First-principles data

With r²SCAN, we obtain for Si on C's site next to interstitial O in 4H-SiC (P63mc) (4H polytype, charge 0, C1 symmetry, local vibrational mode: the 2nd highest of 3 found about its light atoms, an asymmetric Si-Si-Si stretch, in a phonon gap) (remark: its lab check passed, but had no case like this; the structure changed as it relaxed) a Δω_harm (²⁸Si→³⁰Si at defect Si) of -10.6 cm^-1 and an isotope shift of the harmonic wavenumber (³⁰Si in place of ²⁸Si at a Si 2.13 Å from the defect's Si) of -5.7 cm-1.